Calculated properties

Formula & System & Method & Remark & Shortest nonbonded distance from adsorbate N to surface Si [Å] & Largest change in N-H bond length on adsorption [Å] \\
\hline
Si0.5Ge0.5(100)-(2×1) with H-capped dimers (one H per dimer atom) and adsorbed NH3 & 0.82 intact molecules per nm² & r2SCAN+rVV10 & one random arrangement of the alloy & 3.31 & 0.001 \\